Calculated properties

| crystal | system | method | remark | quadrupole coupling C_Q of ¹¹⁵In [MHz] | field-gradient asymmetry η |
|---|---|---|---|---|---|
| reduced-density amorphous InGaZnO4 (ρ = 5.53 g cm⁻³) | In atom (bonded to 5 O; 3.02 Å from the defect) at an O vacancy holding one H (charge +1; as H on metal; the missing O was bonded to 3 In and 1 Ga; nearest metals Ga at 1.9 Å, In at 2.3 Å, In at 2.4 Å, In at 2.5 Å and In at 3.0 Å) | r²SCAN | such values missed their lab check, which had only other elements; a learned potential made the glass | -219 | 0.38 |